Simulation summary

1. gas-phase protolysis Hf(N(CH3)2)3Cp + HI → Hf(N(CH3)2)2CpI + HN(CH3)2: ωB97X-D3(BJ) internuclear separation of the reacting Hf–N bond in the first reactant 2.05 angstrom, Mayer bond order in reactant 1 of the Hf–N bond involved in the reaction 1.04, q(Hf) (Hirshfeld, reactant 1) 0.63 e, length of the hydrogen–iodine bond that reacts in the second reactant 1.61 angstrom, MBO of the reacting H–I bond in reactant 2 0.99
2. wurtzite-type AlN with strontium substituted on 4.17% and hafnium on 4.17% of the cation sites, zero stress, single Al44Sr2Hf2N48 SQS, lowest-energy unconstrained switching path found, 48 f.u. reversed: r2SCAN+rVV10 (remark: not checked against measurements) transition-state energy for polarization switching, relative to the initial polar state 77.6 meV per formula unit
3. AlN, (Y_Al + Zr_Al) complex, charge +1, atom: N with 2 Al at 1.87 to 1.88 Å, 1 Zr at 2.03 Å and 1 Y at 2.19 Å, 2.0 Å from the defect: r2SCAN ΔSCF (remark: such values missed their lab check) N 1s core-level shift (CLS) referenced to the ideal bulk crystal 0.24 eV, initial-state component of the nitrogen 1s XPS chemical shift, referenced to the defect-free host 0.58 eV, final-state relaxation contribution to the N 1s BE shift from the perfect-lattice value -0.34 eV
4. inward diffusion of N at the Si-terminated hexagonal MoSi2(10-11) surface, the most weakly bound atom of an adsorbed layer of 9.8 N atoms/nm² (7 per cell), with the others left on the surface, from its most stable site up to 2.15 Å deep to that 2.15 to 4.3 Å deep: r2SCAN+rVV10 on rescaled rev-vdW-DF2 geometries (remark: not checked against measurements; the layer reconstructs the surface, and other reconstructions may be lower; a whole plane shifted sideways, so it may depend on the slab's size) overall barrier height excluding zero-point energy 2.82 eV
5. m-HfO2, (Ba_Hf + N_O) complex, ground-state configuration in each charge state: HSE (remark: the supercell may bias an open shell's anisotropy; not checked against measurements) rate of change of the formation energy with equibiaxial tensile strain in (001), charge +2, Fermi level at the top of the valence band -304 meV/%, ∂E_form/∂ε for [100] uniaxial loading with free lateral relaxation, tensile strain positive, charge +2, Fermi energy at the VBM -63 meV/%
6. (010) β-Ga2O3 hydroxylated to 5.8 bridging and 5.8 terminal OH/nm², F atom (bonded to Ga of the surface; accepting an H bond from O) of reacted HF (split into F (on Ga) and H2O (with OH from the slab, with no bond to the surface)), adsorbate coverage of 0.73 per nm²: HSE06 ΔSCF on r2SCAN+rVV10 geometries (remark: its lab check passed, but had no case like this; other products may be lower) F 1s core-level binding energy (CLBE, from the surface's pre-adsorption vacuum level, aligned to one measured peak) 689.34 eV
7. polar orthorhombic (Pca21) Hf0.5Zr0.5O2 with Sr on 6.25% of the cation sites and Ta on 12.5% of the cation sites, no applied stress, one quasirandom Hf13Zr13Ta4Sr2O64 supercell, single-domain homogeneous reversal, Pbcm-mediated, O crossing from one side of the cation planes to the other: r²SCAN (remark: the same calculation in r2SCAN+rVV10 missed its lab check; real films switch at far lower fields) intrinsic coercive field from the maximum slope of the switching path, forward 14.8 MV/cm, intrinsic Ec from the steepest slope of the path (backward) 16.3 MV/cm
8. non-polar orthorhombic (Pbcn) HfO2 with Gd on 6.25% of the cation sites and compensating vacancies on 1.56% of the O sites, clamped to the polar phase's (001) plane at -3% biaxial strain, in its own lowest orientation, one quasi-random Hf30Gd2O63 cell: GGA-PBEsol (remark: not checked against measurements) smallest pseudocubic lattice constant 4.885 angstrom, length of the middle pseudocubic axis 5.090 angstrom, longest cell edge in the pseudocubic setting 5.765 angstrom